{"compound": "Li₂LaScCd₂Sb₄", "space_group": "P3̄m1", "system": "temperature: 300, bands: hse06, doping: 20", "method": "Boltzmann transport at a constant relaxation time (r2SCAN's bands fitted to HSE06's, with spin-orbit coupling)", "Seebeck coefficient at 300 K and an electron concentration of 10²⁰ cm⁻³ in the constant relaxation time approximation [μV/K]": -151, "electron m*_cond at n = 10²⁰ cm⁻³ and 300 K [mₑ]": 0.50, "Fermi surface complexity factor at 300 K for an electron concentration of 10²⁰ cm⁻³": 4.3, "power factor S²σ at optimal electron doping at 300 K for a relaxation time of 10 fs [μW/(cm K²)]": 13.3, "maximum n-type power factor along the best axis at 300 K (τ = 10 fs) [μW/(cm K²)]": 19.6, "best-to-worst-axis S²σ ratio at 300 K, at the electron concentration that maximises the best-axis S²σ": 13.4}